First-principles data

Within DFT-HSE06, V_O + 2 Cl near the a-SiO2/a-InGaZnO4 interface (a-InGaZnO4 side of interface 1, d = 0.8 Å) (remark: one site in one model; a lower structure may be missing; includes a wider rearrangement of the stack; not checked against measurements) is found to have a defect passivation energy, Cl2 molecule reference, mid-gap Fermi level of amorphous InGaZnO4 (negative = energy released) of 0.66 eV and a passivation energy from 2 HCl with H2 as by-product, negative when exothermic, Fermi level mid-gap in amorphous InGaZnO4 of 2.62 eV.